Simulation summary

Al5P3As2 (space group I-4m2), neutral As vacancy, 50-atom cell | r2SCAN | net spin moment of the cell: 1 μB | largest spin moment on one atom: 0.051 μB
Al3Ag(11-20) surface (space group P-6m2), film 13.0 angstroms in thickness | LDA (remark: doubtful: it includes the strain energy of another functional's geometry) | surface energy: 1.27 J/m2
SrH2 (space group Fm-3m), (110) surface, 8.3 Å film | r2SCAN | distance between the film's outermost nuclei: 6.183 Å | shortest distance between two atoms: 2.425 Å
PtSn3S7Se (space group R3m), neutral vacant S site (VS) (site 3 of 3), 24-atom supercell, referenced to the pure elements | r2SCAN+rVV10 (remark: doubtful: it includes the strain energy of another functional's geometry) | defect formation energy: 2.21 eV
ordered Sn0.2Si0.8C (space group R3m) | HSEsol | calculated widest gap near the Fermi level: 1.841 eV | calculated gap between filled and empty levels: 1.841 eV
NbZr2CN2(0 1 0) surface (space group Imm2), film 9.0 angstroms in thickness | r2SCAN (remark: doubtful) | density of states within about 0.2 eV of the Fermi level: 0.345 states/eV per atom
Sc3Y2N5(1 1 0) surface (space group I4/mmm), film 4.7 angstroms in thickness | vdW-DF-cx | calculated band gap: 0.40 eV
3R-tungsten disulphide, 2D sheet, number of layers: 3 | revTPSS | mean electron mass: 0.30 m_e
rhombohedral BFO (space group R3c), Ti on the Fe site (TiFe), 1-in-6 replacement | r2SCAN+rVV10 (remark: doubtful: the moment doesn't fit the electron count, so bands are partly filled on this k-mesh) | net spin moment of the cell: 4.125 μB | largest spin moment on one atom: 3.752 μB
In2Sc3YN6 (space group C2/m) | PBEsol | energy of formation: -1.24 eV/atom
Co3Ti3Ge2Si (space group P3) | LDA | density of states within about 0.4 eV of the Fermi level: 0.763 states/eV per atom
BC2As (space group Pmm2), neutral C antisite on the B site (CB), biaxially strained by +1% in the (100) plane, supercell of 32 atoms, pure-element chemical potentials | PBE+D3(BJ) (remark: doubtful: it includes the strain energy of another functional's geometry) | defect formation energy: 2.78 eV